DFT results

Task: estimate the PBEsol + Kubo-Greenwood result for Ge randomly substituted for Mo in Mo in Im$\bar{3}$m (c = 3.0/100 per lattice site, no phonons, direction-averaged).
Answer: residual resistivity 21.1 μΩ cm and residual resistivity per defect concentration 7.0 μΩ cm per % of sites

Task: estimate the r2SCAN ΔSCF on r2SCAN+rVV10 geometries result for a C atom (bonded to H and 2 C; one of 3 alike) of intact adsorbed pyridine on amorphous Si3N4 with 4.3 NH2 and 4.3 NH per nm² (coverage 0.86 per nm²) (remark: not checked against measurements; one small patch, and a learned potential made the glass; the surface is metastable, as it has a lower form; less sure, as electrons probably drifted into a level that the hole pulls down).
Answer: core-level C 1s binding-energy shift (relative to C bonded to H and 2 C in gaseous pyridine, a mean over 3 such atoms) -1.10 eV and final-state (screening) part of the C 1s shift (relative to C bonded to H and 2 C in gaseous pyridine, a mean over 3 such atoms) -1.43 eV

Q: What does r²SCAN give for Ga substituting for Al paired with Y substituting for Al in corundum (Al$_2$O$_3$) (charge state -2)?
A: The Bader charge of O (mean over 3 atoms 2.0 Å from the defect's centre) is -1.60 e, the Bader charge of O (mean over 3 atoms 2.7 Å from the defect's centre) is -1.61 e, the Bader charge of Al (mean over 3 atoms 2.9 Å from the defect's centre) is 2.52 e, the Bader charge of Al (mean over 3 atoms 3.1 Å from the defect's centre) is 2.51 e and the Bader charge of O (mean over 3 atoms 3.1 Å from the defect's centre) is -1.64 e.

Q: What does r2SCAN+rVV10 give for the reaction N2H4 → NH2* + NH2* (dissociative adsorption) on pristine Pt(111) surface (periodic surface cell, 1.07 nm²) (remark: its electronic state is in doubt)?
A: The zero-point correction to the adsorption energy before reaction is 0.09 eV.

Task: estimate the HSE result for a Ga atom (bonded to 2 O at 1.84 to 1.97 Å and 2 N at 1.94 to 1.95 Å; 2.1 Å from the defect's centre; 0.3 Å into the GaN from the interface at the Ga face (0001) of GaN) at interstitial H (charge +1; 1.3 Å into the GaN from the interface at the Ga face (0001) of GaN) in a stack of Al$_2$O$_3$ on (0001) GaN (remark: one small model of the interface; the glass has partly ordered).
Answer: intrinsic-atomic-orbital (IAO) charge of Ga (ground state) 0.98 e

Task: estimate the LAK on r2SCAN geometries result for an O atom (bonded to 1 In and 2 Ga; to 1 In and 3 Ga without the defect; 3.20 Å from the defect) at an O vacancy (charge +2; the missing O was bonded to 2 In and 1 Ga; nearest metals In at 2.1 Å, Ga at 2.2 Å, In at 2.5 Å, In at 2.9 Å and In at 3.1 Å) in In-Ga-O in the amorphous phase (In:Ga at. ratio 1:2) (remark: such values missed their lab check; a learned potential made the glass; includes a lasting rearrangement of the glass; the sign means little, as η is near 1).
Answer: quadrupole coupling C_Q of ¹⁷O 3.67 MHz

Q: What does HISS give for Cr substituting for Ti in rutile TiO$_2$ (total magnetic moment 0 μB for q = +2 and 1 μB for q = +1) (remark: a lower electronic state was found; depends on the cell's size; such barriers missed their lab check, and real ones can be far lower)?
A: The Marcus capture barrier (electron capture at charge +2) is 1.12 eV.

Task: estimate the DD-r2SCAN result for Ta substituting for Ga in monoclinic Ga$_2$O$_3$ (Ga site in a shell of 6 O, mean radius 2.00 Å, charge states +2 and +1 with net moments of 0 μB and 1 μB respectively) (remark: the host also self-traps holes; such values missed their lab check).
Answer: vertical emission energy if radiative (hole capture at charge +1) 3.31 eV

Task: estimate the optB88-vdW on rev-vdW-DF2 geometries result for an ordered monolayer of the amine C10H6F17N (R-NH2 → RNH2*, R = 1H,1H,2H,2H-perfluorodecyl) on clean tantalum (110) surface (coverage 2.61 molecules nm⁻², 1 per surface cell) (remark: not checked against measurements; noisy by about 0.05 eV).
Answer: work function of the uncoated surface 4.99 eV

Task: estimate the HSE06 + one-dimensional multiphonon theory result for W substituting for Hf in ferroelectric orthorhombic HfO$_2$ (total magnetic moment 1 μB for q = +1 and 2 μB for q = 0) (remark: other routes probably dominate; such values missed their lab check badly, and real capture can be far faster).
Answer: direct multiphonon capture cross-section at 300 K (electron capture at charge +1) 7.7e-21 cm², direct multiphonon capture cross-section at 150 K (electron capture at charge +1) 2.5e-21 cm², direct multiphonon capture cross-section at 450 K (electron capture at charge +1) 4.4e-20 cm², direct multiphonon capture coefficient at 300 K (electron capture at charge +1) 6.5e-14 cm³/s and activation energy of the capture cross-section near 300 K (electron capture at charge +1) 0.09 eV

Task: estimate the r2SCAN+rVV10 result for the band of the symmetric C-H stretch of CH3 bonded to Ga (2 modes per cell) at the reacting site after the step GaMe3 → GaMe2* + Me* on pristine Ir(111) (supercell cross-section 1.0 nm²) (remark: not checked against measurements; the product may have lower forms).
Answer: infrared intensity (per cell, field normal to the surface) 8.3 km/mol

Task: estimate the r2SCAN on HSE06 geometries result for Ag on a lattice site in diamond (C) (charge -1, spin 1, about C3v symmetry, nucleus: C with 4 C at 1.54 to 1.56 Å, 2.97 Å from the atom with the most spin, mean of 3 alike).
Answer: net spin on the atom (in its Voronoi cell) 0.015 electrons